thermal atomic layer deposition of molybdenum on Mo(110) from alternating pulses of MoO2(acac)2 and H2, doses: 10 Pa for 2 s then 100 Pa for 10 s, with 5 s purges, acac: acetylacetonate by a mean-field microkinetic model on r2SCAN+rVV10//rev-vdW-DF2 (worse than guessing on published processes) (remark: this model missed its lab check; the model has no sink for the precursor's carbon, so any that stays limits growth; no growth of Mo, with solid MoC favoured; that may be false, as this functional puts deposition too far uphill; not yet steady) -> net Mo growth per cycle (400 °C) 0.0058 atoms/nm²
thermal ALD of MoSi2 on Si-terminated tetragonal MoSi2(112) from MoCl4, then SiH4, doses: 10 Pa for 2 s then 100 Pa for 10 s, with 5 s purges by a mean-field microkinetic model on RPBE//rev-vdW-DF2 (worse than guessing on published processes) (remark: this model missed its lab check; some by-products' volatility is assumed; saturation is unsure, as dense layers rebuild the surface; no growth of MoSi2; that may be false, as this functional puts deposition too far uphill; not yet steady) -> net Mo growth per cycle (100 °C) 0.00 atoms/nm², net Si growth per cycle (100 °C) 0.00 atoms/nm², net Mo growth per cycle (200 °C) 0.00 atoms/nm², net Si growth per cycle (200 °C) 0.00 atoms/nm²